DFT results

In5GaN3PAs2 (Cm) was studied in GGA-PBEsol, where its electronic density of states near the Fermi level (within about 0.4 eV) equals 0.131 states/eV per atom and its energy relative to the composition-weighted average of In6N3PAs2 and Ga6N3PAs2 in their P31m forms equals -38.43 meV per atom.